{"compound": "tetragonal (P42/nmc) Hf0.5Zr0.5O2 with Al on 6.25% of the cation sites, Si on 3.12% of the cation sites and compensating vacancies on 1.56% of the O sites", "system": "stress-free, one quasi-random Zr15Hf14Al2SiO63 cell", "method": "DFT (LDA)", "remark": "not checked against measurements; the tetragonal cell is distorted, and is tetragonal only on average", "mean optical dielectric constant": 5.13}
{"compound": "bare Al(111)", "system": "Mo atom (in Cl4Mo; bonded to 4 Cl, and to 4 Al of the surface) of the adsorbed product of the step MoCl5 → MoCl4* + Cl*, coverage 0.91 per nm²", "method": "r²SCAN ΔSCF on r²SCAN+rVV10 geometries", "remark": "not checked against measurements; the product may have lower forms; about the mean of a spin-split line; less sure for a transition metal in a compound", "Mo 3d5/2 core-level shift vs. Mo bonded to 6 C in gaseous molybdenum hexacarbonyl (adsorbate-free surface work function added) [eV]": -2.91, "initial-state part of the Mo 3d5/2 shift (relative to Mo bonded to 6 C in gaseous hexacarbonylmolybdenum, after adding the adsorbate-free surface's work function) [eV]": 0.09, "final-state (screening) part of the Mo 3d5/2 shift (relative to Mo bonded to 6 C in gaseous hexacarbonylmolybdenum, after adding the adsorbate-free surface's work function) [eV]": -3.00}